compound & space group & functional & remark & result \\
\hline
KSrHgBi & F4̄3m & HLE16 & - & reciprocal of the direction-averaged inverse hole effective mass 0.578 m_0 \\
ZnCdSi2P3As & P1 & vdW-DF3-opt2 & - & reciprocal of the direction-averaged inverse hole effective mass 0.267 m_0; alloy formation enthalpy from the C2 parent compounds Zn₂Si₂P₃As and Cd₂Si₂P₃As 11.44 meV per atom \\
AlSbF₆ & C2/m & DFT (r2SCAN) & doubtful & reciprocal of the direction-averaged inverse hole effective mass 3.446 m_0 \\
Cs₂KRbCa₄Sb₄ & I4mm & SCAN & doubtful & reciprocal of the direction-averaged inverse hole effective mass 2.949 m_0 \\
calcium nitride bromide & R3m & DFT-PBEsol & doubtful & reciprocal of the direction-averaged inverse hole effective mass 2.708 m_0 \\
Sc2InAl3N6 & P3m1 & DFT-PBEsol & - & reciprocal of the direction-averaged inverse hole effective mass 0.642 m_0; G_Hill 146.1 GPa; E_Hill 360.6 GPa; elastic constant C11 445.5 GPa; elastic constant C12 134.7 GPa \\
PbCd₃Zn₂Se₆ & Cm & WC & - & reciprocal of the direction-averaged inverse hole effective mass 1.064 m_0 \\
KCdP & P6₃/mmc & r2SCAN+rVV10+SOC & - & reciprocal of the direction-averaged inverse hole effective mass 0.148 m_0 \\
YLuVAsO8 & I-4m2 & DFT (r2SCAN) & - & reciprocal of the direction-averaged inverse hole effective mass 4.118 m_0; largest normal-mode wavenumber at the simulation cell's Brillouin-zone center 922.2 cm⁻¹; alloy formation enthalpy from the I4̄m2 parent compounds Y₂VAsO₈ and Lu₂VAsO₈ 6.897 meV per atom \\
In3Ga3Sb2As4 & Cm & hybrid DFT (HSE06) & - & reciprocal of the direction-averaged inverse hole effective mass 0.074 m_0 \\
MgBe₂Zn₂S₅ & R3m & DFT-PBEsol & - & reciprocal of the direction-averaged inverse hole effective mass 0.516 m_0; G_Hill 32.49 GPa; E_Hill 85.63 GPa; elastic constant C11 127.4 GPa; elastic constant C12 50.98 GPa \\
CuAuCdGeS3Te & P1 & hybrid DFT (HSE06) & - & reciprocal of the direction-averaged inverse hole effective mass 0.592 m_0 \\
Pb3MgS4 & R-3m & DFT (LDA) & doubtful: the gap is so narrow that the bands may be inverted & reciprocal of the direction-averaged inverse hole effective mass 0.163 m_0 \\
AlInGa2S4Se2 & P1 & DFT (LDA) & - & reciprocal of the direction-averaged inverse hole effective mass 0.857 m_0 \\
Hf4N4At3Br & Fmm2 & vdW-DF2 & - & reciprocal of the direction-averaged inverse hole effective mass 0.605 m_0; alloy formation enthalpy from the Pmmn parent compounds HfNAt and HfNBr -1.188 meV per atom \\
Sr2AlAsO6 & Fm-3m & DFT-PBEsol & doubtful & reciprocal of the direction-averaged inverse hole effective mass 0.926 m_0 \\
K₂YBiTe₄ & P2/m & DFT-PBEsol & - & reciprocal of the direction-averaged inverse hole effective mass 0.508 m_0; G_Hill 16.75 GPa; E_Hill 42.08 GPa; Poisson's ratio (Hill) 0.256; longitudinal acoustic velocity (polycrystalline average) 3.127 km/s \\
MgAl₂Se₄ & Cccm & DFT (r2SCAN) & doubtful & reciprocal of the direction-averaged inverse hole effective mass 0.791 m_0 \\
AlPOTe₃ & P1 & DFT (LDA) & doubtful & reciprocal of the direction-averaged inverse hole effective mass 1.115 m_0 \\
AsSeBr & R3m & SOGGA & - & reciprocal of the direction-averaged inverse hole effective mass 0.636 m_0 \\
ZnGa₂S₂Te₂ & C2 & r2SCAN+D3(BJ)-ATM & doubtful & reciprocal of the direction-averaged inverse hole effective mass 0.290 m_0 \\
ScInZnSe₃ & Cmcm & DFT-PBEsol & - & reciprocal of the direction-averaged inverse hole effective mass 1.224 m_0; G_Hill 15.64 GPa; E_Hill 40.63 GPa; longitudinal acoustic velocity (polycrystalline average) 3.155 km/s; transverse sound velocity vt of the polycrystalline aggregate 1.691 km/s \\
AuInTe₂ & P1 & r2SCAN+SOC & doubtful & reciprocal of the direction-averaged inverse hole effective mass 1.031 m_0 \\
Sr₃CaZn₂N₃Cl₃ & Cm & DFT-PBEsol & doubtful & reciprocal of the direction-averaged inverse hole effective mass 1.054 m_0 \\
PbBi₂O₄ & R3̄m & DFT (LDA) & - & reciprocal of the direction-averaged inverse hole effective mass 1.857 m_0 \\
CaSr₃S₄ & P4/mmm & DFT-PBEsol & - & reciprocal of the direction-averaged inverse hole effective mass 0.491 m_0; G_Hill 35.81 GPa; E_Hill 88.22 GPa; elastic constant C11 99.54 GPa; elastic constant C12 45.23 GPa \\
CdSiF₆ & Fm3̄m & DFT-PBEsol & doubtful & reciprocal of the direction-averaged inverse hole effective mass 3.853 m_0 \\
Hf2Ru3Sn & P-3m1 & rev-vdW-DF2 & doubtful: the gap is so narrow that the bands may be inverted & reciprocal of the direction-averaged inverse hole effective mass 0.138 m_0 \\
Sr₅BaO₆ & C2/m & DFT (r2SCAN) & doubtful & reciprocal of the direction-averaged inverse hole effective mass 1.172 m_0 \\
Cs₄AuHCl₂ & P2/m & LAK & doubtful & reciprocal of the direction-averaged inverse hole effective mass 4.723 m_0 \\
BaZnOTe & P6₃mc & DFT (r2SCAN) & - & reciprocal of the direction-averaged inverse hole effective mass 0.367 m_0 \\
FrCsKLaI6 & F-43m & r2SCAN+D3(BJ) & doubtful & reciprocal of the direction-averaged inverse hole effective mass 1.349 m_0 \\